Computed values

When Ta3W2Mo (P2/m) is calculated with N12, the density of electronic states g(E) within roughly 0.2 eV on either side of the Fermi level is 0.723 states/eV per atom.